First-principles data

niobium trialuminide [I4/mmm, tetragonal], nitrogen trapped by the aluminum vacancy, energetically most favorable Al site, N adjacent to 3 Al and 2 Nb / r2SCAN meta-GGA / shortest N-Al interatomic distance: 1.98 Å / shortest N-Nb interatomic distance: 2.02 Å / distance from N to the nearest ideal Al lattice site (vacant): 1.90 Å